Computed values

crystal, case, method, remark, E_diss at 0 K [eV]
gas-phase dissociation BMe(NMe2)2⁺ → BMe(NMe2)⁺ + NMe2, -, ωB97M-V//ωB97X-D3(BJ), not checked against measurements, 2.70
reaction HfF⁺(g) → Hf⁺(g) + F(g), -, ωB97M-V//ωB97X-D3(BJ), "not checked against measurements; includes a large, rough spin-orbit shift; spin-contaminated; an atom's spin-orbit lowering may be too small", 6.17
gas-phase dissociation Ru(MeCp)H⁻ → RuH + MeCp⁻, -, ωB97M-V//ωB97X-D3(BJ), not checked against measurements; a ground state's spin is unsure, 2.64
gas-phase dissociation Ge(vinyl)⁺ → Ge⁺ + C2H3, -, ωB97M-V//ωB97X-D3(BJ), not checked against measurements, 3.93
gas-phase dissociation Ru(CO)4(NCMe)⁻ (in loosely held pieces) → Ru(CO)3(NCMe)⁻ + CO, NCMe: acetonitrile, ωB97M-V//ωB97X-D3(BJ), not checked against measurements, 1.87
reaction SbClBr2⁺(g) → SbClBr(g) + Br⁺(g), -, ωB97M-V//ωB97X-D3(BJ), not checked against measurements, 4.42
the gas-phase dissociation SnH3Ph⁻ → SnH2Ph + H⁻, -, ωB97M-V//ωB97X-D3(BJ), not checked against measurements; the ion is at best metastable, 2.11
reaction ReOCl2⁺(g) → ReCl2(g) + O⁺(g), -, ωB97M-V//ωB97X-D3(BJ), not checked against measurements; a ground state's spin is unsure, 11.05